Q: What does r²SCAN shifted to the HSE06 gap give for F8Pb3Ra (space group I4/mmm, no. 139)?
A: The direct optical absorption onset E_onset at 1 μm⁻¹ is 5.97 eV, the calculated offset of the absorption onset above the band gap is 0.26 eV, the direct optical absorption onset E_onset at 10 μm⁻¹ is 6.18 eV, the optical absorption coefficient for vertical transitions at a wavelength of 589 nm is 0.00 per μm and the ideal solar conversion efficiency of a 0.5 micron thick PV cell without phonon-assisted absorption is 0.0 %.

Q: What does r²SCAN shifted to the HSE06 gap give for Al4CN2O (space group I-42m, no. 121)?
A: The direct optical absorption onset E_onset at 1 μm⁻¹ is 4.22 eV, the calculated offset of the absorption onset above the band gap is 1.20 eV, the direct optical absorption onset E_onset at 10 μm⁻¹ is 4.68 eV, the optical absorption coefficient for vertical transitions at a wavelength of 589 nm is 0.00 per μm and the ideal solar conversion efficiency of a 0.5 micron thick PV cell without phonon-assisted absorption is 0.0 %.

Q: What does r²SCAN shifted to the HSE06 gap+SOC give for AsCl2Ir (space group P3m1, no. 156)?
A: The direct optical absorption onset E_onset at 1 μm⁻¹ is 2.98 eV, the calculated offset of the absorption onset above the band gap is 0.26 eV, the direct optical absorption onset E_onset at 10 μm⁻¹ is 3.26 eV, the optical absorption coefficient for vertical transitions at a wavelength of 589 nm is 0.00 per μm and the ideal solar conversion efficiency of a 0.5 micron thick PV cell without phonon-assisted absorption is 4.6 %.

Task: estimate the r²SCAN shifted to the HSE06 gap result for NaO3RbSn (space group C2/c, no. 15).
Answer: direct optical absorption onset E_onset at 1 μm⁻¹ 3.91 eV, calculated offset of the absorption onset above the band gap 0.16 eV, direct optical absorption onset E_onset at 10 μm⁻¹ 4.90 eV, optical absorption coefficient for vertical transitions at a wavelength of 589 nm 0.00 per μm and ideal solar conversion efficiency of a 0.5 micron thick PV cell without phonon-assisted absorption 0.2 %

Task: estimate the r²SCAN shifted to the HSE06 gap result for F6LiNaSi (space group P312, no. 149).
Answer: direct optical absorption onset E_onset at 1 μm⁻¹ 10.69 eV, calculated offset of the absorption onset above the band gap 0.39 eV, direct optical absorption onset E_onset at 10 μm⁻¹ 11.12 eV, optical absorption coefficient for vertical transitions at a wavelength of 589 nm 0.00 per μm and ideal solar conversion efficiency of a 0.5 micron thick PV cell without phonon-assisted absorption 0.0 %

Q: What does r²SCAN shifted to the HSE06 gap give for O8P2RbTa (space group C2/m, no. 12)?
A: The direct optical absorption onset E_onset at 1 μm⁻¹ is 5.26 eV, the calculated offset of the absorption onset above the band gap is 0.18 eV, the direct optical absorption onset E_onset at 10 μm⁻¹ is 5.46 eV, the optical absorption coefficient for vertical transitions at a wavelength of 589 nm is 0.00 per μm and the ideal solar conversion efficiency of a 0.5 micron thick PV cell without phonon-assisted absorption is 0.0 %.

Task: estimate the r²SCAN+U shifted to the HSE06 gap result for BaNi2Sn2O7 (space group I4/mmm).
Answer: direct optical absorption onset E_onset at 1 μm⁻¹ 3.67 eV, calculated offset of the absorption onset above the band gap 0.68 eV, direct optical absorption onset E_onset at 10 μm⁻¹ 5.13 eV, optical absorption coefficient for vertical transitions at a wavelength of 589 nm 0.00 per μm and ideal solar conversion efficiency of a 0.5 micron thick PV cell without phonon-assisted absorption 0.6 %

Q: What does r²SCAN shifted to the HSE06 gap give for Bi2Ca2O5 (space group P21/c, no. 14)?
A: The direct optical absorption onset E_onset at 1 μm⁻¹ is 2.96 eV, the calculated offset of the absorption onset above the band gap is 0.07 eV, the direct optical absorption onset E_onset at 10 μm⁻¹ is 4.10 eV, the optical absorption coefficient for vertical transitions at a wavelength of 589 nm is 0.00 per μm and the ideal solar conversion efficiency of a 0.5 micron thick PV cell without phonon-assisted absorption is 5.0 %.